A Zn atom (bonded to 4 O; 2.77 Å from the defect) at interstitial H (charge -1; as a hydroxyl; nearest metals In at 2.5 Å, Zn at 2.6 Å, In at 2.8 Å, Zn at 2.8 Å and Zn at 2.8 Å) in a-InGaZnO$_4$ (low density, 4.75 g/cc) was studied in r2SCAN (remark: such values missed their lab check; a learned potential made the glass; metals trap two of the electrons, and in HSE06 such forms are almost never as stable as charge +1; includes a lasting rearrangement of the glass), where its ⁶⁷Zn C_Q equals -14.2 MHz and its EFG asymmetry parameter η equals 0.61.